DFT results

[PET-OMAD-S (machine-learned potential)] Ta3Si5C8 in P3m1: bulk elastic modulus = 205 GPa
[rVV10] CdHg5S6 in P1, silver on the cadmium site, sublattice concentration 1/4: total spin moment per cell = 0.976 μ_B, maximum local spin moment = 0.174 μ_B
[r²SCAN] Na2OsRuF12 in C2 (remark: doubtful: it includes the strain energy of another functional's geometry): energy relative to the composition-weighted average of NaRuF6 and NaOsF6 in their P312 forms = 0.065 meV/atom
[HSE] RbGeO6I(11-20) slab in P312, d_slab = 10.1 Å: average nearest-neighbor distance = 1.929 angstrom, z_max − z_min of the slab's atomic positions = 10.18 angstrom, separation of the closest pair of atoms = 1.651 angstrom